monoclinic HfO₂ (P2₁/c), Sn_Hf–Cuᵢ pair, charge +1 by DFT (r2SCAN) => O Bader charge (mean of 2 atoms, 3.1 Å from defect centre) -1.32 e, QTAIM charge of a single Hf atom 3.1 Å away from the defect centre 2.65 e, QTAIM charge of a single Hf atom 3.3 Å away from the defect centre 2.62 e, QTAIM charge of a single O atom 3.4 Å away from the defect centre -1.37 e, QTAIM charge of a single Hf atom 3.7 Å away from the defect centre 2.62 e
hydroxylated wurtzite ZnO(0001), with 5.6 bridging OH per nm², surface O atom (bonded to H and Zn; accepting an H bond from O; 0.6 Å above the adsorbate-free surface's top heavy atom) beside reacted B2H6 (rearranged), coverage 0.92 per nm² by r²SCAN on r²SCAN+rVV10 geometries (remark: the slab has an unscreened polarization field; other products may be lower) => ground-state partial charge on O from Bader analysis -1.27 e, net Bader charge of the core-ionized oxygen atom, core-hole charge included -0.84 e
ordered Hf₀.₅Zr₀.₅O₂ (Pc), W_Hf–V_O pair, polar orthorhombic phase, Hf and Zr in alternate (001) planes, charge -2, on the O site with 2 Zr at 2.04 to 2.16 Å and 1 Hf at 2.13 Å by DFT (r2SCAN) => QTAIM charge of a single O atom 2.2 Å away from the defect centre -1.32 e, QTAIM charge of a single Zr atom 2.2 Å away from the defect centre 2.17 e, O Bader charge (mean of 2 atoms, 2.3 Å from defect centre) -1.31 e, QTAIM charge of a single O atom 2.4 Å away from the defect centre -1.31 e, QTAIM charge of a single O atom 2.5 Å away from the defect centre -1.28 e, QTAIM charge of a single Zr atom 2.5 Å away from the defect centre 2.40 e
hydroxyl-terminated alpha-Al₂O₃(0001) with 5.1 terminal and 5.1 bridging OH groups per square nanometer, surface O atom (bonded to 3 Al; 2.3 Å below the adsorbate-free surface's top heavy atom) beside the adsorbed product of the step O-H* + ZrCp(NMe2)3 → O-Zr(C5H5)(NMe2)2* + HNMe2, coverage 0.73 per nm² by r²SCAN on r²SCAN+rVV10 geometries (remark: the product may have lower forms) => ground-state partial charge on O from Bader analysis -1.65 e, net Bader charge of the core-ionized oxygen atom, core-hole charge included -0.93 e
monoclinic ZrO2 (P21/c), N on O's site next to Ta on Zr's site, charge 0, on the O site with 4 Zr at 2.15 to 2.27 Å, atom: O with 1 Ta at 1.98 Å and 2 Zr at 2.14 to 2.21 Å, 2.0 Å from the defect by DFT (r2SCAN) => ground-state q_Bader(O) -1.27 e, Δq_Bader(O) relative to the pristine bulk 0.03 e
bare (0001)-oriented slab of hexagonal La₂O₃, surface O atom (bonded to 4 La; 0.7 Å below the adsorbate-free surface's top heavy atom) beside intact adsorbed aniline, coverage 0.83 per nm² by r²SCAN on r²SCAN+rVV10 geometries (remark: a little less sure, as it converged slowly) => net Bader charge of the core-ionized oxygen atom, core-hole charge included -0.85 e
beta-Ga2O3 (C2/m), In on Ga's site next to interstitial H, charge +1, on the Ga site with 6 O at 1.94 to 2.07 Å, atom: O with 1 H at 1.00 Å, 2 Ga at 1.93 to 2.12 Å and 1 In at 2.26 Å, 1.0 Å from the defect by DFT (r2SCAN) => ground-state q_Bader(O) -1.33 e, Δq_Bader(O) relative to the pristine bulk -0.03 e
am-InGaZnO₄ with a surface OH concentration of 6.9 per nm², surface O atom (bonded to Zn and 2 Ga, and to Ta of the adsorbate; 0.6 Å below the adsorbate-free surface's top heavy atom) beside the adsorbed product of the step O-H* + O-Ta(NtBu)(NEt2)2* → (O)2Ta(NtBu)(NEt2)* + HNEt2 (earlier: Ta(NtBu)(NEt2)3 binds at O-H and loses NEt2 as HNEt2), coverage 0.86 per nm² by r²SCAN on r²SCAN+rVV10 geometries (remark: one small patch, and a learned potential made the glass; the surface is metastable, as it has a lower form; the product may have lower forms) => ground-state partial charge on O from Bader analysis -1.30 e, net Bader charge of the core-ionized oxygen atom, core-hole charge included -0.80 e